Simulation summary

r²SCAN gives the O 1s core level of cubic perovskite SrNbO3 (space group Pm-3m) (reference: IrO2, in space group 136) a binding energy from the Fermi level of 531.10 eV, a binding energy shift of 1.10 eV, an initial state part of the shift of 0.51 eV and a screening part of the shift of 0.58 eV.

r²SCAN predicts that NiCu3 (space group No. 221) (at T = 300 K) has a median free path (heat carriers) of 10 nm, a median speed (heat carriers) of 2.6 km/s and a median lifetime (heat carriers) of 3.6 ps.

r²SCAN predicts that Ti3Cu4 (space group No. 139) (remark: without LO-TO splitting) has a highest zone-center phonon frequency of 322 cm-1.

r²SCAN gives InAl3(BO3)4 (space group No. 155) a strongest infrared line of 1284 cm-1, a strongest infrared line's intensity of 9240 km/mol, a total infrared intensity of 17852 km/mol and a highest polar longitudinal frequency of 1453 cm-1.

r2SCAN+SOC gives electrons as charge carriers in Sr2SnO4 (strontium orthostannate) (space group No. 138) a highest power factor over relaxation time (300 K) of 2.6 ×10¹⁰ W/(m K² s), a highest power factor over relaxation time (600 K) of 7.4 ×10¹⁰ W/(m K² s) and a highest power factor over relaxation time (900 K) of 13 ×10¹⁰ W/(m K² s).

r²SCAN gives MgTiSiO5 (space group No. 9) (remark: signs depend on the cell's orientation) a Pockels coefficient (r23) of -8.80 pm/V, a Pockels coefficient (r21) of 1.73 pm/V, a Pockels coefficient (r42) of -1.50 pm/V and a Pockels coefficient (r62) of -0.38 pm/V.

r2SCAN+SOC gives electrons in Ba2TiSe4 (space group P21/m) a Seebeck coefficient at 900 K (doping 1e+18 per cm³) of -748 μV/K, a Seebeck coefficient at 900 K (doping 1e+19 per cm³) of -550 μV/K, a Seebeck coefficient at 900 K (doping 1e+20 per cm³) of -353 μV/K and a Seebeck coefficient at 900 K (doping 1e+21 per cm³) of -167 μV/K.

r2SCAN+SOC predicts that Hg2P3Cl (space group No. 15) has a undoped conductivity over relaxation time (900 K) of 0.0015 ×10¹⁸ per Ω m s.

r2SCAN+SOC predicts that electrons as charge carriers in Ca4O3F2 (space group No. 12) has a highest power factor over relaxation time (300 K) of 6.2 ×10¹⁰ W/(m K² s), a highest power factor over relaxation time (600 K) of 18 ×10¹⁰ W/(m K² s) and a highest power factor over relaxation time (900 K) of 31 ×10¹⁰ W/(m K² s).

r2SCAN+rVV10 and r2SCAN gives PdP2S6 (space group No. 5) an electron Frohlich coupling of 0.156, an electron polaron binding of 5.5 meV, an electron polaron mass of 0.67 m_e, a hole Frohlich coupling of 0.201, a hole polaron binding of 7.1 meV and a hole polaron mass of 1.1 m_e.

HSE06+SOC predicts that electrons in Cu3PO4 (space group P-43m) has a Seebeck coefficient at 900 K (doping 1e+18 per cm³) of -529 μV/K, a Seebeck coefficient at 900 K (doping 1e+19 per cm³) of -340 μV/K and a Seebeck coefficient at 900 K (doping 1e+20 per cm³) of -157 μV/K.

HSE06+SOC gives free holes in CoP3 (cobalt triphosphide) (space group No. 204) a Seebeck coefficient at 300 K (doping 1e+18 per cm³) of 251 μV/K, a Seebeck coefficient at 300 K (doping 1e+19 per cm³) of 101 μV/K and a Seebeck coefficient at 300 K (doping 1e+20 per cm³) of 27 μV/K.

r²SCAN predicts that LaPd2In (space group No. 194) has a superconducting gap of 0.021 meV, a London penetration depth of 49 nm, a coherence length of 4500 nm, a Sommerfeld coefficient with phonon enhancement of 6.5 mJ/(K² mol of formula units), a states of both spins at Fermi level of 0.50 per eV per atom and a plasma energy of 4.8 eV.

HSE06+SOC gives electrons as charge carriers in ordered Hg0.75Cd0.25S (space group No. 121) a highest power factor over relaxation time (300 K) of 1.1 ×10¹⁰ W/(m K² s), a highest power factor over relaxation time (600 K) of 3.1 ×10¹⁰ W/(m K² s) and a highest power factor over relaxation time (900 K) of 5.7 ×10¹⁰ W/(m K² s).

r2SCAN+rVV10 predicts that BaSb2 (space group No. 11) has a highest mode slope of 2.3 cm-1/GPa, a highest mode Gruneisen parameter of 0.50, a least Gruneisen parameter of modes from 50 cm-1 of 0.3 and a bulk modulus of 32 GPa.

r²SCAN predicts that Ca2AgRuO6 (space group No. 146) (at T = 300 K) has a cubic forces at classical thermal displacements percent of harmonic of 19, a four phonon percent of heat carrying phonons scattering of 6 and a tunnelling percent of conductivity of 10.

r2SCAN+rVV10 gives Sr2CdAs2 (space group No. 36) (at T = 600 K) a lattice thermal conductivity (a) of 1.4 W/(m K), a lattice thermal conductivity (b) of 0.80 W/(m K) and a lattice thermal conductivity (c) of 1.0 W/(m K).

r²SCAN gives TiV5C3 (space group C2/m) a nearest neighbours (V–C) of 1.98 Å and a nearest neighbours (Ti–C) of 2.03 Å.

HSE06+SOC gives electrons as charge carriers in LiCaMgSiN3 (space group No. 12) a highest power factor over relaxation time (300 K) of 9.0 ×10¹⁰ W/(m K² s), a highest power factor over relaxation time (600 K) of 26 ×10¹⁰ W/(m K² s) and a highest power factor over relaxation time (900 K) of 45 ×10¹⁰ W/(m K² s).

r2SCAN+U gives Co2Mn3O8 (space group Pmn21) (at 600 K) a frequency below which heat is carried (50%) of 84 cm-1 and a frequency below which heat is carried (90%) of 166 cm-1.

r²SCAN gives Al2Se3 (space group Cc) (remark: signs depend on the cell's orientation) a piezoelectric stress coefficient (e31) of -0.05 C/m², a piezoelectric stress coefficient (e32) of -0.12 C/m², a piezoelectric stress coefficient (e33) of -0.08 C/m² and a piezoelectric stress coefficient (e35) of -0.08 C/m².

r²SCAN gives Na2PdS2 (space group Cmc21) an electron Frohlich coupling of 1.97, an electron polaron binding of 54 meV, an electron polaron mass of 1.2 m_e, a hole Frohlich coupling of 2.39, a hole polaron binding of 66 meV and a hole polaron mass of 2.9 m_e.

r²SCAN predicts that Bi2In4S9 (space group No. 165) has a strongest infrared line of 199 cm-1, a strongest infrared line's intensity of 3848 km/mol, a total infrared intensity of 10484 km/mol and a highest polar longitudinal frequency of 313 cm-1.

r²SCAN predicts that PdP3 (palladium triphosphide) (space group No. 204) has a mean linear thermal expansion (1000 K) of 10.0 ppm/K and a mean linear thermal expansion (1300 K) of 10.2 ppm/K.